Calculated properties

DFT-HSE06 gives Li2AgSnF8 (Cmmm, no. 65) a theoretical band gap of 3.06 eV.
DFT-r2SCAN gives Mn7Co (Im-3m, no. 229) a stiffness coefficient c11 of 126 GPa, a stiffness coefficient c12 of 71.0 GPa and a stiffness coefficient c44 of 95.5 GPa.